DFT results

We ran transition-state theory on rev-vdW-DF2//r2SCAN+rVV10 on dicarbonyl(cyclopentadienyl)cobalt adsorbed on a full inhibitor layer of acetylacetone (enol) (bound by Hacac → C5H7O2* + ½ H2; 2.7 per nm²), less one molecule per cell, on pristine Cu(111) (at a gas pressure of 10 Pa, in a 1.48 nm² simulation cell) (remark: not checked against measurements; the inhibitors move aside, over an unknown barrier; with estimated vibrations) and found that its lg θ<sub>eq</sub> for molecular adsorption at 250 °C, with no reactions considered is -5.1. When Mo(CO)6 adsorbed on a full inhibitor layer of trimethoxy(propyl)silane (bound by Si(nPr)(OMe)3 → SiC5H13O2* + CH3O*; 1.7 per nm²) on bare TiN(100) (1.78 nm² cell, gas at 10 Pa) is calculated with transition-state theory on r2SCAN+rVV10 (remark: not checked against measurements; with estimated vibrations), the lg θ<sub>eq</sub> for molecular adsorption at 250 °C, with no reactions considered is -8.5. We ran transition-state theory on optB88-vdW//r2SCAN+rVV10 on the reaction Ru(EtCp)2 → C14H17Ru* + H* (by C-H scission; Ru(EtCp)2 = bis(ethylcyclopentadienyl)ruthenium) on Co(0001) precovered with one monolayer of H in threefold fcc hollows (at a gas pressure of 10 Pa, in a 0.84 nm² simulation cell) (remark: r2SCAN+rVV10 missed its lab check on sticking probabilities; another reaction may be faster; assumes that the H is carried off; crowded by its periodic images) and found that its log10(r<sub>net</sub> / s⁻¹) per site at 150 °C, competing reactions neglected is -11.9, its log10(r<sub>net</sub> / s⁻¹) per site at 250 °C, competing reactions neglected is -9.5, its log10(r<sub>net</sub> / s⁻¹) per site at 350 °C, competing reactions neglected is -8.1 and its log10(r<sub>net</sub> / s⁻¹) per site at 450 °C, competing reactions neglected is -7.0. When the reaction O-H* + Si2H6 → O-SiH3* + SiH4 on amorphous HfO<sub>2</sub> with 6.7×10¹⁴ OH/cm² (at a gas pressure of 10 Pa, in a 1.19 nm² simulation cell) is calculated with transition-state theory on HSE06-D3(BJ)//r2SCAN+rVV10 (remark: r2SCAN+rVV10 missed its lab check on sticking probabilities; one patch of a glass that a learned potential made; with estimated vibrations), the log10(r<sub>net</sub> / s⁻¹) per site at 150 °C, competing reactions neglected is -2.6, the log10(r<sub>net</sub> / s⁻¹) per site at 250 °C, competing reactions neglected is -2.1, the log10(r<sub>net</sub> / s⁻¹) per site at 350 °C, competing reactions neglected is -1.8 and the log10(r<sub>net</sub> / s⁻¹) per site at 450 °C, competing reactions neglected is -1.6. We ran transition-state theory on rev-vdW-DF2//r2SCAN+rVV10 on the reaction CH3S* + H2 → MeSH + H* at a full inhibitor layer of methanethiol (bound by MeSH → CH3S* + ½ H2; 8.1 per nm²) on bare W(110) (1.48 nm² cell, gas at 10 Pa) (remark: r2SCAN+rVV10 missed its lab check on layers' densities and losses; a higher saddle may lie on the way; the loss may only thin the layer) and found that its log10(r<sub>net</sub> / s⁻¹) per site at 150 °C, competing reactions neglected is -12.8, its log10(r<sub>net</sub> / s⁻¹) per site at 250 °C, competing reactions neglected is -9.8, its log10(r<sub>net</sub> / s⁻¹) per site at 350 °C, competing reactions neglected is -7.7 and its log10(r<sub>net</sub> / s⁻¹) per site at 450 °C, competing reactions neglected is -6.2. We ran transition-state theory on r2SCAN+rVV10 on the reaction Co(CO)3(NO) → Co(CO)3* + NO* on bare Ru(0001) (1.01 nm² cell, gas at 10 Pa) (remark: this method missed its lab check on sticking probabilities; the saddle may be that of another motion) and found that its log10 of the first-order pre-exponential factor for reaction of the adsorbed species in s⁻¹ at 250 °C is 13.1 and its common logarithm of the forward reaction rate coefficient (per second, from the adsorbed state) at 250 °C is 8.9. We ran r2SCAN+rVV10 on the reaction O-[C4H12NSi]* + WCl5 → O-WCl4* + [C4H12NSi]Cl at a full inhibitor layer of bis(dimethylamino)dimethylsilane (bound by SiMe2(NMe2)2 + H* → SiC4H12N* + C2H7N; 1.8 per nm²) on amorphous Al<sub>2</sub>O<sub>3</sub> with 7.2×10¹⁴ OH/cm² (1.11 nm² supercell) (remark: not checked against measurements; from a constrained structure, not a true saddle; one patch of a glass that a learned potential made; the slab has a lower form; the true top may be higher) and found that its ΔE<sub>TS</sub> (vs. separated reactants) is -0.61 eV. We ran rev-vdW-DF2//r2SCAN+rVV10 on the reaction [C4H9O3P]H* + Ru(EtCp)2 → [C4H9O3P]Ru(EtCp)* + EtCpH (Ru(EtCp)2 = bis(ethylcyclopentadienyl)ruthenium) at a full inhibitor layer of butylphosphonic acid (bound by BuPO3H2 + OH* → PC4H10O3* + H2O; 3.4 per nm²) on amorphous MoO<sub>3</sub> with an OH density of 4.1 nm⁻², as a model of native Mo oxide (1.46 nm² supercell) (remark: not checked against measurements; a structure isn't fully relaxed; may be too low, as electrons probably enter the slab's coarsely sampled conduction band; one patch of a glass that a learned potential made) and found that its energy change of reaction from isolated reactants to adsorbed products is 0.66 eV. When the reaction Cl* + PH2(tBu) → PH(tBu)* + HCl (PH2(tBu) = (tert-butyl)phosphine) on chlorine-passivated Si<sub>0.5</sub>Ge<sub>0.5</sub>(100)-(2×1) surface with a single Cl on every dimer atom (1.22 nm² supercell) is calculated with HSE06-D3(BJ)//r2SCAN+rVV10 (remark: not checked against measurements; one random arrangement of the alloy), the ΔE<sub>r</sub> for non-interacting reactants going to non-interacting products is -0.01 eV. We ran r2SCAN+rVV10 on the reaction Si(OH)(OtBu)3 → Si(OtBu)3* + OH* (Si(OH)(OtBu)3 = tris(tert-butoxy)(hydroxy)silane) at a full inhibitor layer of (dimethylamino)trimethylsilane (bound by SiMe3(NMe2) → SiC5H14N* + ½ H2; 2.0 per nm²) on pristine Mo(110) (1.54 nm² supercell) (remark: not checked against measurements; from a constrained structure, not a true saddle; the inhibitors move aside, over an unknown barrier) and found that its ΔE<sub>TS</sub> (vs. separated reactants) is 1.12 eV, its activation barrier from the adsorbed state is 1.87 eV and its inhibitor-induced shift in transition-state energy (inhibited minus uninhibited surface, each at its best site) is 3.02 eV. We ran HSE06-D3(BJ)//r2SCAN+rVV10 on the reaction MoCl5 → MoCl4* + Cl* at a full inhibitor layer of ethanol (bound by EtOH + OH* → C2H5O* + H2O; 4.5 per nm²), less one molecule per cell, on hydroxylated m-ZrO<sub>2</sub>(-111) with 4.5 bridging OH/nm² (1.33 nm² supercell) (remark: not checked against measurements; in the adsorbed product the ligand only bridges to the surface; other bonds change too) and found that its energy change of reaction from isolated reactants to adsorbed products is -3.23 eV. We ran transition-state theory on optB88-vdW//r2SCAN+rVV10 on tetrakis(ethylmethylamido)hafnium adsorbed on α-cristobalite SiO2(101) with 4.9 NH2 per nm² (1.63 nm² cell) (remark: not checked against measurements; the slab has a lower form; the surface is metastable, as it has a lower form) and found that its log10 of the rate coefficient for molecular desorption in s⁻¹ at 150 °C is 9.2, its log10 of the rate coefficient for molecular desorption in s⁻¹ at 250 °C is 11.5 and its log10 of the rate coefficient for molecular desorption in s⁻¹ at 350 °C is 13.1. When the reaction Mo(NMe2)3* + H2 → MoH(NMe2)2* + HNMe2 on wurtzite CoO(0001) with 5.7 bridging OH per nm² (a model of cobalt's native oxide), carrying the product of O-H* + Mo(NMe2)4 → O-Mo(NMe2)3* + HNMe2 (1.40 nm² supercell) is calculated with HSE06-D3(BJ)//r2SCAN+rVV10 (remark: not checked against measurements; a higher saddle may lie on the way; the precursor's own reaction is doubtful; the reference surface relaxed to a lower form), the activation barrier from the adsorbed state is 0.74 eV and the ΔE<sub>TS</sub> (vs. separated reactants) is 0.61 eV. When the reaction Ru(tmm)(CO)3 → Ru(tmm)(CO)2* + CO* (Ru(tmm)(CO)3 = tricarbonyl(trimethylenemethane)ruthenium) on bare NiAl(110) surface (at a gas pressure of 10 Pa, in a 0.92 nm² simulation cell) is calculated with transition-state theory on rev-vdW-DF2//r2SCAN+rVV10 (remark: this method missed its lab check on sticking probabilities; a higher saddle may lie on the way; a lower path may exist; the adsorbed molecule has a nearly broken bond; the product can fall back, so it assumes a further step that takes 1 s; with estimated vibrations), the log10(r<sub>net</sub> / s⁻¹) per site at 150 °C, competing reactions neglected is 3.1, the log10(r<sub>net</sub> / s⁻¹) per site at 250 °C, competing reactions neglected is 2.2, the log10(r<sub>net</sub> / s⁻¹) per site at 350 °C, competing reactions neglected is 0.5 and the log10(r<sub>net</sub> / s⁻¹) per site at 450 °C, competing reactions neglected is -1.2. When the reaction MoOCl4 → MoOCl3* + Cl* on H/Ge(100)-(2×1) at one H per dimer atom (at a gas pressure of 10 Pa, in a 1.28 nm² simulation cell) is calculated with transition-state theory on r2SCAN+rVV10 (remark: this method missed its lab check on sticking probabilities; an electron probably moves on adsorption; the product can fall back, so it assumes a further step that takes 1 s; the saddle may be that of another motion; with estimated vibrations), the log10(r<sub>net</sub> / s⁻¹) per site at 150 °C, competing reactions neglected is -12.5, the log10(r<sub>net</sub> / s⁻¹) per site at 250 °C, competing reactions neglected is -12.6, the log10(r<sub>net</sub> / s⁻¹) per site at 350 °C, competing reactions neglected is -12.6 and the log10(r<sub>net</sub> / s⁻¹) per site at 450 °C, competing reactions neglected is -12.7. We ran HSE06-D3(BJ)//r2SCAN+rVV10 with a ωB97M-V cluster correction on the reaction Cl* + MoOCl4 → MoOCl5* (bound by one of its O in the place of that Cl) on Cl/Si(100)-(2×1) at one Cl per dimer atom (1.18 nm² supercell) (remark: not checked against measurements) and found that its energy change of reaction from isolated reactants to adsorbed products is 0.49 eV.